| compound | space group | method | result |
|---|---|---|---|
| B20 RuGe | P213 | DFT (r2SCAN) | mass density 10.09 g/cm³; cohesive energy of the solid 5.35 eV per atom |
| CrNb₄S₈ | R3m | r2SCAN+rVV10 | mass density 4.84 g/cm³; energy relative to competing phases 32 meV atom⁻¹; cohesive energy of the solid 5.57 eV per atom; electronic DOS g(E_F) 0.36 per eV per atom |
| DyNiO₄Pt | C2 | r2SCAN+U | mass density 10.13 g/cm³; energy relative to competing phases 119 meV atom⁻¹ |
| Li₃Mo₂NiO₈ScV | C222 | r2SCAN+U | mass density 5.24 g/cm³ |
| As₄Ba₃Fe₄P₂Zn₂ | I4/mmm | DFT (r2SCAN) | mass density 5.87 g/cm³; energy relative to competing phases 17 meV atom⁻¹; cohesive energy of the solid 3.83 eV per atom; electronic DOS g(E_F) 0.04 per eV per atom |
| O₆RhSbTe | P1̄ | r2SCAN+rVV10 | mass density 6.80 g/cm³; energy relative to competing phases 31 meV atom⁻¹; cohesive energy of the solid 4.39 eV per atom |
| WFe3P2 | Pmn21 | DFT (r2SCAN) | mass density 9.88 g/cm³; energy relative to competing phases 42 meV atom⁻¹; cohesive energy of the solid 5.07 eV per atom; electronic DOS g(E_F) 0.27 per eV per atom |
| MoN₅Ti₃ | I4̄ | DFT (r2SCAN) | mass density 5.59 g/cm³; cohesive energy of the solid 6.27 eV per atom |